First-principles data

HSE06 predicts that silver-site samarium in ZnAg2SiSe4 [#82] (site 2c at 0 0.5 0.25) (remark: further charges may be stable; 4f levels left out) has a transition level above valence band (+2/+1) of 1.54 eV and a transition level below conduction band (+2/+1) of 0.43 eV. r2SCAN predicts that the (010) surface of β-Sn2P2O7 [P-1] (ending in Sn over O, from the bulk band edges) has an electron affinity of 1.99 eV.